DFT results

DFT (r2SCAN) predicts that ordered Ba₁.₅Sr₀.₅SiO₄ [P3̄m1] has an atomic volume of 16.0 A^3/atom.
DFT (r2SCAN) gives Mg4IrAg [C2/m] an atomic volume of 18.0 A^3/atom.
DFT (r2SCAN) gives La₂InSn₉ [P4/mmm] an atomic volume of 27.5 A^3/atom.
DFT (r2SCAN) gives ZrCu₂Si₂ [I4/mmm] an atomic volume of 14.2 A^3/atom.
DFT (r2SCAN) gives CoNi₅Rh₂ [Pbam] an atomic volume of 11.6 A^3/atom.
r²SCAN+rVV10 predicts that C₃₂H₃₂N₂O₃ [C2] has an atomic volume of 8.7 A^3/atom.
r²SCAN+rVV10 gives PmCl₃ [P6₃/mmc] an atomic volume of 32.4 A^3/atom.
DFT (r2SCAN) predicts that CaMgCu₂ [R3̄m] has an atomic volume of 20.7 A^3/atom.
r²SCAN+rVV10 predicts that InTe₃ [Cmcm] has an atomic volume of 30.7 A^3/atom.
DFT (r2SCAN) predicts that Y₂ScAu₆ [C2/m] has an atomic volume of 20.3 A^3/atom.
DFT (r2SCAN) predicts that Mg3Pd4Bi [R-3m] has an atomic volume of 17.0 A^3/atom.
DFT (r2SCAN) gives LaHgO₂Cl [P2₁/m] an atomic volume of 19.6 A^3/atom.
r²SCAN+rVV10 predicts that Mg₃Ga₂Br₈ [C2/m] has an atomic volume of 29.3 A^3/atom.
DFT (r2SCAN) predicts that Mg2ZrZn [Pmmm] has an atomic volume of 19.6 A^3/atom.
DFT (r2SCAN) gives Ca₂Ag₃Al [P6₃/mmc] an atomic volume of 21.5 A^3/atom.
DFT (r2SCAN) gives Cr21Fe2C6 [Fm-3m] an atomic volume of 10.2 A^3/atom.